According to DFT-PBEsol, Sc2MnFeCoAl (P21/m, no. 11) (periodic 1/1 multilayer) has an average distance d_avg from Mn to the 6 nearest atoms of 2.464 angstrom and an average distance d_avg from Fe to the 6 nearest atoms of 2.455 angstrom.